DFT results

Crystal & Space group & Functional & Result \\
\hline
tetragonal Co2(PO4)F & I41/amd, no. 141 & r2SCAN+rVV10 & maximal altermagnetic spin-splitting energy 0.58 eV; avg. altermagnetic splitting ΔE_avg 0.105 eV; stabilization energy of the best altermagnetic state over the best non-altermagnetic state 5.4 meV per magnetic atom \\
hexagonal BaCo2Al6Si3 & P6/mmm, no. 191 & r2SCAN & V/N 16.6 Å3/atom \\